- Cu2AlBTe4 [I-4], (102) surface: r²SCAN surface energy per unit area 0.40 J m⁻²
- (101)-oriented HgK2Te surface [P4/mmm, no. 123]: r²SCAN surface energy per unit area 0.22 J m⁻²
- (100)-oriented Zn3MgTe4 surface [P-43m, no. 215]: r²SCAN+rVV10 surface energy per unit area 0.51 J m⁻²
- Ca4ScGaAl2O10 [P21/c], (001) surface: GGA-PBEsol surface energy per unit area 1.33 J m⁻²